First-principles data

Compound; Symmetry; Method; Result
Ca2PtGeSi2; Fmmm; DFT (r2SCAN); "450 nm reflectance 40 %; 550 nm reflectance 40 %; 633 nm reflectance 37 %; 650 nm reflectance 37 %"
Mg4Pd2CuAu; R-3m; DFT (r2SCAN); cell volume per atom 16.0 Å3/atom
tetragonal AlBa3O5; I4/mcm; DFT (r2SCAN); electronic DOS at the Fermi energy 0.51 per eV per atom
orthorhombic ordered MgIn2.5Ga0.5; Cmcm; DFT (r2SCAN); "CIE L* 95; CIELAB a* 0.00; color parameter b* 0.00; C* value in CIELAB color space 0.00"
KAlS4; P-1; r²SCAN+rVV10; energy separation between the two highest valence bands 0.10 eV
AuTe2Se; C2/m; r²SCAN+rVV10; DOS at the Fermi level (SOC included) 0.49 per eV per atom
triclinic FeLaSi2; P-1; DFT (r2SCAN); "average volume of lanthanum atoms by Bader partitioning 21.1 Å³; average volume of iron atoms by Bader partitioning 14.1 Å³; average volume of silicon atoms by Bader partitioning 19.4 Å³"
orthorhombic In3SbS2; Pmn21; r²SCAN+rVV10; "average volume of indium atoms by Bader partitioning 20.9 Å³; average volume of antimony atoms by Bader partitioning 31.1 Å³; average volume of sulfur atoms by Bader partitioning 26.7 Å³"
hexagonal Bi2IrTi6; P-62m; DFT (r2SCAN); theoretical bandgap 0.00 eV
orthorhombic ordered CrAs0.75P0.25; Pmm2; DFT (r2SCAN); "mean Bader charge on chromium atoms 1.02 e; mean Bader charge on arsenic atoms -0.97 e; mean Bader charge on phosphorus atoms -1.17 e"
monoclinic CdNaCsCl4; P21/m; r²SCAN+rVV10; energy separation between the two highest valence bands 0.00 eV
Ag3Zn4Ga; P4/mmm; DFT (r2SCAN); "hyperbolic bandwidth 0.00 eV; mean interband ε″ (800–2500 nm) 43"
Tl3In2Br5; C2/m; r²SCAN+rVV10; average electron effective mass 0.31 m_0
SrYAuTe2Se; Cmcm; r²SCAN+rVV10; "electric field gradient Vzz at Te 25.4 ×10²¹ V/m²; asymmetry parameter of the electric field gradient at Te 0.04; electric field gradient Vzz at Se -13.2 ×10²¹ V/m²; asymmetry parameter of the electric field gradient at Se 0.77"
Pd4AuBi; C2/m; DFT (r2SCAN); "ratio of absorption cross-section to particle volume for a small sphere suspended in water at wavelengths of 400 to 700 nm 18 μm²/μm³; ratio of absorption cross-section to particle volume for a small sphere suspended in water at wavelengths of 700 to 1350 nm 4.5 μm²/μm³"
trigonal La3N2; P-3m1; r²SCAN+rVV10; "Drude plasma frequency 3.05 eV; RMS Fermi velocity 4.23 ×10⁵ m/s; interconnect figure of merit ρλ 23.6 ×10⁻¹⁶ Ω m²; smallest intraband plasma frequency 2.52 eV; ħω_p (max) 3.28 eV; ρλ along the most favorable axis 21.3 ×10⁻¹⁶ Ω m²"